According to revTPSS, a neutral Cd vacancy in Cd4Se3S [P-43m] (32-atom cell) (remark: doubtful: the moment doesn't fit the electron count, so bands are partly filled on this k-mesh) has a net spin moment of the cell of 0.889 μB and a largest spin moment on one atom of 0.087 μB.
At the GGA-PBE level, vanadium on the Mo site in a sheet of ordered W0.5Mo0.5S2 (under +2% of biaxial strain in its plane, 25% V) (remark: doubtful: the moment doesn't fit the electron count, so bands are partly filled on this k-mesh) shows a net spin moment of the cell of 0.500 μB and a largest spin moment on one atom of 0.260 μB.
At the PBE+D3 level, As substituting for S in Li4SSe [R-3m] (25% As) shows a net spin moment of the cell of 1 μB and a largest spin moment on one atom of 0.732 μB.
At the WC level, a neutral Sb vacancy (next to 3 Al and 1 In) in In4Al2P3Sb3 [P3m1] (36-atom cell) (remark: doubtful: the moment doesn't fit the electron count, so bands are partly filled on this k-mesh) shows a net spin moment of the cell of 0.546 μB and a largest spin moment on one atom of 0.029 μB.
According to PBE+D3, Br on the Se site (next to 3 Be and 1 Zn) in trigonal beryllium zinc selenide BeZnSe2 [P3m1, #156] (1 in 18) (remark: doubtful) has a net spin moment of the cell of 0.470 μB and a largest spin moment on one atom of 0.049 μB.
According to GGA-PBE, a neutral Hg vacancy (site 1 of 2) in Hg2ZnS3 [P3m1] (24-atom cell) (remark: doubtful: the moment doesn't fit the electron count, so bands are partly filled on this k-mesh) has a net spin moment of the cell of 0.774 μB and a largest spin moment on one atom of 0.098 μB.
According to SCAN, P substituting for O in β-TaNO [P21/c] (1 in 8) has a net spin moment of the cell of 1 μB and a largest spin moment on one atom of 0.288 μB.
At the PBE+D3(BJ) level, Zn substituting for In in InTe [P63/mmc] (1 in 16) (remark: doubtful: the moment doesn't fit the electron count, so bands are partly filled on this k-mesh) shows a net spin moment of the cell of 0.523 μB and a largest spin moment on one atom of 0.022 μB.
According to GGA-PBEsol, a neutral Hf vacancy defect in tetragonal ordered Hf0.25Zr0.75O2 [P-4m2, #115] (48-atom cell) has a net spin moment of the cell of 4 μB and a largest spin moment on one atom of 0.589 μB.
According to GGA-PBEsol, C on the N site (site 6 of 8) in trigonal ordered Ga0.375Al0.625N [P3m1, #156] (4.17% C) has a net spin moment of the cell of 1 μB and a largest spin moment on one atom of 0.265 μB.
According to GGA-PBE, a neutral Ti vacancy in HfTiO4 [I-4m2] (30-atom cell) has a net spin moment of the cell of 4 μB and a largest spin moment on one atom of 0.366 μB.
At the DFT-LDA level, a neutral Zr vacancy defect in tetragonal ordered Zr0.5Ti0.5O2 [I-4m2, #119] (30-atom cell) shows a net spin moment of the cell of 4 μB and a largest spin moment on one atom of 1.242 μB.